Simulation summary

HfAsS (space group Immm, No. 71) by r²SCAN => EFG Vzz (Hf) 8.31 ×10²¹ V/m², hafnium electric field gradient (EFG) asymmetry parameter 0.67, absolute value of the nuclear quadrupole coupling constant of hafnium 677 MHz, highest-frequency Hf NQR line 138 MHz, EFG Vzz (As) 20.0 ×10²¹ V/m², arsenic electric field gradient (EFG) asymmetry parameter 0.44
TaPtTe2 (space group P21/c) by r²SCAN+rVV10 => EFG Vzz (Ta) -19.8 ×10²¹ V/m², tantalum electric field gradient (EFG) asymmetry parameter 0.77, absolute value of the nuclear quadrupole coupling constant of tantalum 1521 MHz, highest-frequency Ta NQR line 305 MHz